Simulation summary

crystal, symmetry, system, functional, remark, result
2H-molybdenum(IV) selenide, -, Li_Mo, r²SCAN+rVV10 with HSE06 band edges, a further charge may be stable, minimum stable charge state -2 e
amorphous In-Ga-Zn oxide (In:Ga:Zn = 2:3:1), -, "Zn atom (bonded to 4 O; 2.35 Å from the defect) at interstitial H (charge +1; as a hydroxyl; nearest metals Zn at 2.3 Å, Ga at 2.6 Å, In at 2.6 Å, In at 2.7 Å and Ga at 2.9 Å)", r2SCAN, such values missed their lab check; a learned potential made the glass, ⁶⁷Zn quadrupolar coupling constant C_Q 21.4 MHz; EFG asymmetry parameter η 0.84
the reaction Rh(EtCp)(cod)* + O* → Rh(EtCp)* + cyclo[CH(O)CH2CH2CHCHCH2CH2CH]* on Rh(100), -, "cod: 1,5-cyclooctadiene", RPBE//rev-vdW-DF2, "this method puts whole depositions too far uphill; an adsorbed state has a lower form, perhaps behind a barrier", reaction energy with each species adsorbed separately -0.90 eV
orthorhombic (Pca2_1) ZrO2(111) ferroelectric capacitor with Ru(0001) electrodes at zero bias, -, "6 cation planes thick, hcp Ru strained to fit the film, abrupt single-domain model, polarization counted from cubic fluorite, with 1/2 H added for each outermost cation at its top interface, polarized away from the top interface", RPBE on r²SCAN+rVV10 geometries, the same calculation in HSE06 missed its lab check, electron barrier Φ_e at the interface with negative bound polarization charge 1.52 eV; n-type Schottky barrier with polarisation pointing towards the interface 1.65 eV; Φ_p (P pointing away from the interface) 2.39 eV; depth of the valence-band maximum below the electrode Fermi level (P toward the interface) 2.26 eV
reconstructed bare β-Si3N4(0001), -, "one impact of a neutral 25 eV Cl atom, at normal incidence, lateral offsets 1.78 Å from N (0.8 Å down from the top) and 0.46 Å from Si (1.9 Å down from the top), surface at 0 K, at F_max on the projectile", r2SCAN, "not checked against measurements; one trajectory, not a mean", P.E. w.r.t. the resting slab and a non-interacting projectile 13.72 eV
single nitrogen adatom supported on monolayer HfS2 in the 1T phase, -, -, rev-vdW-DF2, "the same calculation in r2SCAN+rVV10 missed its lab check on barriers; the adatom is metastable, as it's lower once it enters or rearranges the surface; it may sink or react before it hops", minimum activation energy for surface diffusion by hopping 1.274 eV
reaction Ru(PhEt)(chd)(g) + 37/3 O3(g) → Ru(s) + 14 CO2(g) + 9 H2O(g), -, "PhEt: ethylbenzene, chd: 1,3-cyclohexadiene", optB88-vdW//rev-vdW-DF2, "this method missed its lab check, putting depositions too far uphill", "ΔE_elec of reaction -93.66 eV; thermodynamic driving force as ΔG of reaction at 200 °C, each gas at 1 bar -99.72 eV; thermodynamic driving force as ΔG of reaction at 300 °C, each gas at 1 bar -101.09 eV; thermodynamic driving force as ΔG of reaction at 400 °C, each gas at 1 bar -102.43 eV"
titanium disilicide (TiSi2), No. 63, "K diffusion by exchange with a vacancy, Si-site substitution plus Si vacancy, a < c < b cell convention", r2SCAN, -, "Q_Bader(K), lowest-energy state 0.52 e; local magnetic moment on K in the most stable configuration 0 Bohr magnetons; defect relaxation volume in the ground state 9.2 Å3; shortest K–Ti interatomic distance in the most stable configuration 2.59 Å; shortest K–Si interatomic distance in the most stable configuration 2.86 Å"
polar orthorhombic (Pca21) HfO2 with Ti on 6.25% of the cation sites, -, "clamped to the polar phase's (111) plane at -2% biaxial strain, in its own lowest orientation, one quasi-random Hf30Ti2O64 cell", HSE06 on r²SCAN+rVV10 geometries, not checked against measurements, computed E_g (counting any defect levels) 4.74 eV
"O-covered Mo(110) (0.50 ML, threefold sites, 2×1)", -, "Ti atom (in C9H21O3Ti; bonded to 3 O, and to 2 O of the surface) of reacted Ti(OiPr)4 (split into C9H21O3Ti (on Mo and O) and C3H7O (on Mo)), adsorbed at an areal density of 0.55/nm²", RPBE ΔSCF on r²SCAN+rVV10 geometries, not checked against measurements; other products may be lower; less sure for a transition metal in a compound, "core-level Ti 2p3/2 binding-energy shift (relative to Ti bonded to 4 O in gaseous Ti(OiPr)4, after adding the adsorbate-free surface's work function) -1.03 eV"
Si dangling bond back-bonded to three Si atoms near the HfO2/Si(001) interface, -, "0.7 Å into the Si from interface 2, the lower (001) face of Si against HfO2, total charge 0, reaction: Si-H → H in one of that atom's back bonds", r2SCAN, one path at one site in one model; the end is hardly a minimum; the products have a lower arrangement; the same calculation in HSE06 missed its lab check, activation energy of the reverse reaction 0.03 eV; reaction energy 1.21 eV
MgZn3Se4, P-43m, "C on Zn's site, an ordered alloy", DD-RSH-CAM, -, "d_min(C–Se), q = +2 2.01 Å; magnitude of the C displacement from its lattice site for defect charge +2 0.04 Å; d_min(C–Se), q = +1 1.94 Å; magnitude of the C displacement from its lattice site for defect charge +1 0.50 Å; d_min(C–Se), q = 0 2.28 Å; magnitude of the C displacement from its lattice site for defect charge 0 0.01 Å"
reaction [Ba(H2O)9]²⁺ + C4H4O6²⁻ ⇌ [Ba(C4H4O6)(H2O)6] + 3 H2O in aqueous solution, -, "ligand, in any protonation state: L-tartrate", ωB97M-V/SMD//B3LYP-D4 with 12 explicit outer waters, this method missed its lab check; the method's mean absolute error on like measurements is 2.5 log units, base-10 logarithm of the binding constant K at 25 °C 3.8; standard-state reaction Gibbs free energy (25 °C) -21.5 kJ/mol
alpha-quartz silicon(IV) oxide, No. 154, "(S_O + v_O) complex, charge -1, spin 1/2, about C1 symmetry, nucleus: Si with 4 O at 1.58 to 1.62 Å, 5.18 Å from the atom with the most spin", HSE06, "a lower, rearranged state exists; the isotropic part lacks core polarization", isotropic hyperfine constant a(²⁹Si) -17.8 MHz; silicon-29 dipolar hyperfine coupling constant (A∥ − A_iso)/2 -1.30 MHz
elemental silicon (Si), -, "(Al_Si + S_Si) complex, spin-polarized, total moment 0 μB at charge state +1 and 1 μB at charge state 0", HISS, this method missed its lab check, (+1/0) thermodynamic transition level above the valence band edge 1.10 eV; (+1/0) thermodynamic transition level below the conduction band edge 0.31 eV
a free-standing (011) film of 12 cation layers cut from polar orthorhombic (Pca21) Hf0.5Zr0.5O2, -, "polar axis c, Hf and Zr in alternate planes, with 1 × (F⁻ added on the positive face and O replaced by F on the negative face) per 37 Å² cell", LDA on r²SCAN+rVV10 geometries, not checked against measurements; the bare film is only metastable, per-pair energy of placing charges on the bare film's surfaces by reaction with HF and elimination of H2O (negative means energetically favourable) -4.971 eV